First-principles data

Within DFT (PBEsol), SnNb2Hf in P42/mmc is found to have a crystallographic density Dx of 10.51 g/cm^3, a ΔE vs. competing phases of 61 meV atom⁻¹ and a density of states at the Fermi energy of 1.56 per eV per atom.

Bi3NaS5 in C2/c was studied in DD-RSH-CAM with spin-orbit coupling, where its calculated VBM–CBM gap equals 1.33 eV.